Computed values

Calculations on single Fe atom on a suspended 1T-PtSe₂ monolayer containing a single Pt vacancy (where it lands from above, in a periodic sheet of 47 atoms) with r2SCAN+rVV10 yield a highest occupied level relative to vacuum on the atom side of -5.79 eV and an E_LUMO vs. vacuum level on the side with the atom of -4.79 eV.